Calculated properties

silanol-terminated alpha-cristobalite SiO₂ (101) surface, 4.9 OH nm⁻², all single silanols, etch step (*NH)2(*O)SiF + HF(g) + NH3(g) → (*NH)(*O)SiF2···*NH2 + NH3(g) (HF adding across the Si-N back bond, with NH3 as the proton's relay; NH in place of two of the site's O neighbours), simulation cell with a 1.63 nm² cross-section parallel to the surface by transition-state theory on rev-vdW-DF2//r2SCAN+rVV10 (remark: r2SCAN+rVV10 missed its lab check on barriers; a higher saddle may lie on the way; the products lie above the transition state; the saddle covers only a later part of the step) => common logarithm of the elementary-step rate constant in s⁻¹ at 25 °C, referenced to the adsorbed state 2.0, common logarithm of the elementary-step rate constant in s⁻¹ at 250 °C, referenced to the adsorbed state 6.6, common logarithm of the elementary-step rate constant in s⁻¹ at 600 °C, referenced to the adsorbed state 9.1